First-principles data

When a Ga atom (with a share of the trapped electrons; neighbours O at 1.84, 1.84 and 1.86 Å; nearest metal In at 2.57 Å; 3.54 Å from the defect) at interstitial H (charge -1; as a hydroxyl; nearest metals Zn at 2.6 Å, Zn at 2.7 Å, Zn at 2.8 Å, In at 2.9 Å and In at 3.3 Å) in a-InGaZnO4 (cooling rate 270 K/ps) is calculated with DFT-r2SCAN (remark: a learned potential made the glass; metals trap two of the electrons, and in HSE06 such forms are almost never as stable as charge +1; includes a lasting rearrangement of the glass), the defect-induced increase in the s-electron population of the atom's sphere is 0.07.

We ran DFT-r2SCAN on a Zn atom (with a share of the trapped electrons; neighbours O at 1.92 and 1.93 Å; nearest metal Zn at 2.44 Å; 4.16 Å from the defect) at interstitial H (charge -1; as a hydroxyl; nearest metals Ga at 2.4 Å, Zn at 2.4 Å, Zn at 2.7 Å, Zn at 3.1 Å and Zn at 3.2 Å) in amorphous gallium-zinc oxide (1:1 Ga:Zn) (remark: a learned potential made the glass; metals trap two of the electrons, and in HSE06 such forms are almost never as stable as charge +1; includes a lasting rearrangement of the glass) and found that its defect-induced increase in the s-electron population of the atom's sphere is 0.07.

We ran DFT-r2SCAN on an In atom (with a share of the trapped electrons; neighbours O at 2.09, 2.26, 2.29 and 2.35 Å; nearest metal Ga at 2.75 Å; 3.53 Å from the defect) at interstitial H (charge -1; as a hydroxyl; nearest metals In at 2.6 Å, Ga at 2.8 Å, Ga at 2.8 Å, In at 2.9 Å and Ga at 3.0 Å) in amorphous indium-gallium oxide (3:1 In:Ga) (remark: a learned potential made the glass; it may ionize in a larger cell; metals trap two of the electrons, and in HSE06 such forms are almost never as stable as charge +1) and found that its defect-induced increase in the s-electron population of the atom's sphere is 0.14.

We ran DFT-r2SCAN on a Ga atom (with a share of the trapped electrons; neighbours O at 1.97, 1.97 and 1.98 Å; H at 1.88 Å; nearest metal Zn at 2.37 Å; 1.82 Å from the defect) at an O vacancy holding one H (charge -1; as H on metal; the missing O was bonded to 2 Ga and 1 Zn; nearest metals Ga at 1.8 Å, Zn at 2.0 Å, Ga at 2.4 Å, Zn at 2.5 Å and Zn at 3.1 Å) in amorphous indium gallium zinc oxide with an atomic ratio of In:Ga:Zn = 1:3:6 (remark: a learned potential made the glass; it may ionize in a larger cell; metals trap two of the electrons, and in HSE06 such forms are almost never as stable as charge +1) and found that its defect-induced increase in the s-electron population of the atom's sphere is 0.10.

When an In atom (with a share of the trapped electrons; neighbours O at 2.07, 2.18, 2.26 and 2.29 Å; nearest metal Ga at 2.70 Å; 1.71 Å from the defect) at an O vacancy (charge 0; the missing O was bonded to 2 In and 1 Ga; nearest metals Ga at 1.6 Å, In at 1.7 Å, In at 2.2 Å, Zn at 2.7 Å and Ga at 2.7 Å) in amorphous indium gallium zinc oxide with an atomic ratio of In:Ga:Zn = 1:3:2 is calculated with DFT-r2SCAN (remark: a learned potential made the glass), the defect-induced increase in the s-electron population of the atom's sphere is 0.08.

We ran DFT-r2SCAN on a Ga atom (with a share of the trapped electrons; neighbours O at 1.86, 1.88 and 2.12 Å; nearest metal Zn at 2.49 Å; 1.48 Å from the defect) at an O vacancy (charge 0; the missing O was bonded to 1 Ga and 2 Zn; nearest metals Zn at 1.4 Å, Ga at 1.5 Å, Zn at 2.2 Å, Ga at 3.2 Å and Ga at 3.5 Å) in amorphous gallium-zinc oxide (1:2 Ga:Zn) (remark: a learned potential made the glass) and found that its defect-induced increase in the s-electron population of the atom's sphere is 0.10.

When an In atom (with a share of the trapped electrons; neighbours O at 2.10, 2.30, 2.37 and 2.59 Å; nearest metal In at 2.76 Å; 1.81 Å from the defect) at an O vacancy (charge 0; the missing O was bonded to 3 In; nearest metals In at 1.8 Å, In at 2.0 Å, In at 2.6 Å, Ga at 3.4 Å and Ga at 4.0 Å) in amorphous In-Ga-Zn oxide (In:Ga:Zn = 1:2:1) is calculated with DFT-r2SCAN (remark: a learned potential made the glass; includes a lasting rearrangement of the glass), the defect-induced increase in the s-electron population of the atom's sphere is 0.20.

When an In atom (with a share of the trapped electrons; neighbours O at 2.17, 2.20, 2.34 and 2.45 Å; nearest metal Zn at 2.68 Å; 2.53 Å from the defect) at interstitial H (charge -1; as a hydroxyl; nearest metals Zn at 2.5 Å, Zn at 2.5 Å, In at 2.5 Å, Zn at 2.6 Å and Zn at 2.8 Å) in amorphous In-Zn oxide (In:Zn = 1:2) is calculated with DFT-r2SCAN (remark: a learned potential made the glass; metals trap two of the electrons, and in HSE06 such forms are almost never as stable as charge +1), the defect-induced increase in the s-electron population of the atom's sphere is 0.15.

When a Zn atom (with a share of the trapped electrons; neighbours O at 1.94 and 2.07 Å; H at 1.77 Å; nearest metal In at 2.56 Å; 1.47 Å from the defect) at an O vacancy holding one H (charge -1; as H on metal; the missing O was bonded to 2 In and 2 Zn; nearest metals Zn at 1.5 Å, Zn at 2.1 Å, In at 2.5 Å, In at 2.5 Å and In at 2.9 Å) in amorphous In-Ga-Zn oxide (In:Ga:Zn = 2:1:1) is calculated with DFT-r2SCAN (remark: a learned potential made the glass; it may ionize in a larger cell; metals trap two of the electrons, and in HSE06 such forms are almost never as stable as charge +1; includes a lasting rearrangement of the glass), the defect-induced increase in the s-electron population of the atom's sphere is 0.10.

When a Zn atom (with a share of the trapped electrons; neighbours O at 1.92 and 1.94 Å; nearest metal Zn at 2.39 Å; 1.74 Å from the defect) at an O vacancy holding one H (charge -1; as H on metal; the missing O was bonded to 1 In and 3 Zn; nearest metals Zn at 1.5 Å, Zn at 1.7 Å, Zn at 1.8 Å, Zn at 2.6 Å and Zn at 2.9 Å) in amorphous In-Zn oxide (In:Zn = 1:3) is calculated with DFT-r2SCAN (remark: a learned potential made the glass; metals trap two of the electrons, and in HSE06 such forms are almost never as stable as charge +1), the defect-induced increase in the s-electron population of the atom's sphere is 0.18.

We ran DFT-r2SCAN on an In atom (with a share of the trapped electrons; neighbours O at 2.19, 2.19, 2.20 and 2.37 Å; nearest metal In at 2.85 Å; 2.05 Å from the defect) at an O vacancy (charge 0; the missing O was bonded to 4 In; nearest metals In at 1.9 Å, In at 2.0 Å, In at 2.6 Å, In at 2.6 Å and In at 3.6 Å) in amorphous In-Ga-Zn oxide (In:Ga:Zn = 3:1:1) (remark: a learned potential made the glass) and found that its defect-induced increase in the s-electron population of the atom's sphere is 0.11.

We ran DFT-r2SCAN on an In atom (with a share of the trapped electrons; neighbours O at 2.09, 2.20 and 2.27 Å; nearest metal In at 3.09 Å; 1.62 Å from the defect) at an O vacancy (charge 0; the missing O was bonded to 4 In; nearest metals In at 1.6 Å, In at 2.1 Å, In at 2.1 Å and In at 2.7 Å) in In2O3 in the amorphous state (remark: a learned potential made the glass; it may ionize in a larger cell) and found that its defect-induced increase in the s-electron population of the atom's sphere is 0.14.